α-cristobalite SiO2(101) with 4.9 single silanols per nm², HfCl4 adsorbed on a full inhibitor layer of (dimethylamino)trimethylsilane (bound by SiMe3(NMe2) + H* → SiC3H9* + C2H7N; 2.5 per nm²), less one molecule per cell,, 1.63 nm² cell | optB88-vdW//r²SCAN+rVV10 (remark: not checked against measurements) | adsorption energy for molecular (undissociated) adsorption, negative if favourable: -1.20 eV
clean tungsten (110) surface, MoCl5 adsorbed on a full inhibitor layer of butanethiol (bound by BuSH → C4H9S* + ½ H2; 6.1 per nm²), 1.48 nm² cell | r²SCAN+rVV10 (remark: not checked against measurements; the adsorbed precursor is ionized, so this holds only at about one per cell) | adsorption energy for molecular (undissociated) adsorption, negative if favourable: -1.62 eV
amorphous HfO<sub>2</sub> film surface with an areal OH density of 6.7/nm², HfCl4 adsorbed on a full inhibitor layer of phenylphosphonic acid (bound by PhPO3H2 + OH* → PC6H5O3* + H* + H2O; 3.3 per nm²), less one molecule per cell,, 1.19 nm² cell | HSE06-D3(BJ)//r²SCAN+rVV10 (remark: not checked against measurements; includes a rearrangement of the surface; one patch of a glass that a learned potential made) | adsorption energy for molecular (undissociated) adsorption, negative if favourable: -1.65 eV
clean copper (111) surface, trihydrido(trimethylamine)aluminium adsorbed on a full inhibitor layer of butanethiol (bound by BuSH → C4H9S* + ½ H2; 6.1 per nm²), 1.48 nm² cell | optB88-vdW//r²SCAN+rVV10 (remark: not checked against measurements) | adsorption energy for molecular (undissociated) adsorption, negative if favourable: -0.40 eV
bare Ru(0001), bis(cyclopentadienyl)dimethylhafnium adsorbed on a full inhibitor layer of acetic acid (bound by AcOH → C2H3O2* + ½ H2; 7.6 per nm²), less one molecule per cell,, 1.57 nm² cell | optB88-vdW//r²SCAN+rVV10 (remark: not checked against measurements) | adsorption energy for molecular (undissociated) adsorption, negative if favourable: -0.64 eV
a-Si<sub>3</sub>N<sub>4</sub> with an areal density of 4.3 per nm² for NH<sub>2</sub> and 4.3 per nm² for NH, tetrakis(dimethylamido)hafnium adsorbed on a full inhibitor layer of 1,2-ethanedithiol (bound by ethanedithiol + NH2* → C2H5S2* + NH3; 3.4 per nm²), less one molecule per cell,, 1.16 nm² cell | ωB97M-V//r²SCAN+rVV10 (remark: not checked against measurements; one patch of a glass that a learned potential made; the reference layer relaxed to a lower form; the slab has a lower form) | adsorption energy for molecular (undissociated) adsorption, negative if favourable: -1.10 eV
clean TiN(100), trimethylgallium adsorbed on a full inhibitor layer of aniline (bound by aniline → C6H6N* + ½ H2; 4.5 per nm²), 1.78 nm² cell | r²SCAN+rVV10 (remark: not checked against measurements) | adsorption energy for molecular (undissociated) adsorption, negative if favourable: -0.50 eV
disordered RuO2 layer on Ru(0001), with 3.8 OH per nm² (a model of ruthenium's native oxide), H2 adsorbed on a full inhibitor layer of butanethiol (bound by BuSH + OH* → C4H9S* + H2O; 3.8 per nm²), 1.57 nm² cell | r²SCAN+rVV10 (remark: this method missed its lab check on layers' densities and losses; a structure isn't fully relaxed; one patch of a glass that a learned potential made) | adsorption energy for molecular (undissociated) adsorption, negative if favourable: -0.42 eV
clean molybdenum (110) surface, H2 adsorbed on a full inhibitor layer of C6H6 (bound by C6H6 → C6H5* + ½ H2; 2.6 per nm²), 1.54 nm² cell | optB88-vdW//r²SCAN+rVV10 (remark: r2SCAN+rVV10 missed its lab check on layers' densities and losses) | adsorption energy for molecular (undissociated) adsorption, negative if favourable: -0.10 eV
(110)-oriented silicon terminated with one hydrogen per topmost surface atom, RuO4 adsorbed, 1.25 nm² cell | optB88-vdW//r²SCAN+rVV10 (remark: not checked against measurements; a lower, reacted state exists; an electron probably moves on adsorption) | adsorption energy for molecular (undissociated) adsorption, negative if favourable: -0.41 eV
Cu2O(100) with 5.6 bridging OH per nm² (a model of copper's native oxide), carrying the product of Ru(chd)(CO)3 → Ru(chd)(CO)2* + CO, H2 adsorbed, 1.43 nm² cell | rev-vdW-DF2//r²SCAN+rVV10 (remark: not checked against measurements) | adsorption energy for molecular (undissociated) adsorption, negative if favourable: -0.08 eV
native W oxide modelled as amorphous WO<sub>3</sub> at an OH density of 4.1 nm⁻², after the reaction O-H* + MoCl<sub>5</sub> → O-MoCl<sub>4</sub>* + HCl, H2 adsorbed, 1.46 nm² cell | optB88-vdW//r²SCAN+rVV10 (remark: not checked against measurements; one patch of a glass that a learned potential made; the precursor's own reaction is doubtful) | adsorption energy for molecular (undissociated) adsorption, negative if favourable: -0.04 eV
amorphous Ta<sub>2</sub>O<sub>5</sub> film surface with an areal OH density of 4.7/nm², dicarbonyl(methylcyclopentadienyl)(nitrosyl)molybdenum adsorbed, 1.27 nm² cell | ωB97M-V//r²SCAN+rVV10 (remark: not checked against measurements; one patch of a glass that a learned potential made; the slab has a lower form) | adsorption energy for molecular (undissociated) adsorption, negative if favourable: -1.48 eV
amorphous Al<sub>2</sub>O<sub>3</sub> film surface with an areal OH density of 7.2/nm², bis(acetylacetonato)dioxomolybdenum adsorbed on a full inhibitor layer of aniline (bound by aniline + OH* → C6H6N* + H2O; 4.5 per nm²), 1.11 nm² cell | r²SCAN+rVV10 (remark: not checked against measurements; crowded by its periodic images; one patch of a glass that a learned potential made; the slab has a lower form) | adsorption energy for molecular (undissociated) adsorption, negative if favourable: -0.83 eV
clean iridium (111) surface, tricarbonyl(trimethylenemethane)ruthenium adsorbed on a full inhibitor layer of (dimethylamino)trimethylsilane (bound by SiMe3(NMe2) → SiC5H14N* + ½ H2; 1.9 per nm²), less one molecule per cell,, 1.59 nm² cell | r²SCAN+rVV10 (remark: not checked against measurements) | adsorption energy for molecular (undissociated) adsorption, negative if favourable: -1.26 eV
Si0.5Ge0.5(100)-(2×1), with one H on each dimer atom, MoF6 adsorbed, 1.22 nm² cell | HSE06-D3(BJ)//r²SCAN+rVV10 (remark: not checked against measurements; an electron probably moves on adsorption; its electronic state is in doubt; one random arrangement of the alloy) | adsorption energy for molecular (undissociated) adsorption, negative if favourable: -0.58 eV
Ge(100)-(2×1) with H-Ge-Ge-H surface dimers (one H per dimer atom), B2H6 adsorbed, 1.28 nm² cell | HSE06-D3(BJ)//r²SCAN+rVV10 (remark: not checked against measurements) | adsorption energy for molecular (undissociated) adsorption, negative if favourable: -0.28 eV